Crystal & Case & Functional & Remark & Equilibrium charge state over the entire bandgap of amorphous InGaZn₄O₇ [e] \\
\hline
V_O+H+F near the interface of amorphous HfO₂ on amorphous InGaZn₄O₇ & 0.2 Å into the amorphous HfO2 from interface 1 & HSE06 & one site in one model; shallow levels aren't counted; includes a wider rearrangement of the stack & 2 \\
substitutional Ti on an Zn site near the amorphous Al₂O₃/amorphous InGaZn₄O₇ interface & 2.3 Å into the amorphous InGaZn4O7 from interface 1 & HSE06 & one site in one model; shallow levels aren't counted & 2 \\